First-principles data

1. Na9AsTe3 (space group Pm-3m, no. 221): PBEsol energy of formation -0.72 eV/atom
2. Nb5W4Ta (space group P4/mmm): SevenNet-l3i5 (machine-learned potential) energy of formation -0.09 eV/atom
3. Hg3HfSe2Br6 (space group P2_1/c, no. 14): MS1 (remark: doubtful: it includes the strain energy of another functional's geometry) energy of formation -0.86 eV/atom
4. Cu6MnO8 (space group Fm-3m): PBEsol energy of formation -0.74 eV/atom